[HSE06] Ge3Te2I2 (R-3m): calculated least direct gap = 1.10 eV